r2SCAN gives the (001) surface plane of Ca<sub>2</sub>Zn (No. 139) a NH<sub>3</sub> dissociation barrier starting from the gas-phase molecule at the DFT level used of 0.24 eV, an energy barrier for NH<sub>3</sub> dissociation from the molecularly adsorbed state with the chosen functional of 0.89 eV, a transition state energy E<sub>TS</sub> of NH<sub>3</sub> cleavage (this trial's XC functional) of 0.24 eV, an adsorption energy (E<sub>ad</sub>) of an intact NH<sub>3</sub> molecule with the exchange-correlation functional employed of -0.65 eV and a dissociative adsorption energy of NH<sub>3</sub> (adjacent fragments) with the functional used in this run of -1.70 eV.